Computed values

Compound & Space group & Functional & Remark & Maximum zone-center phonon frequency (no LO-TO splitting) [cm^-1] \\
\hline
Ba3Dy4O9 & R32, no. 155 & DFT (r2SCAN) & without LO-TO splitting & 671 \\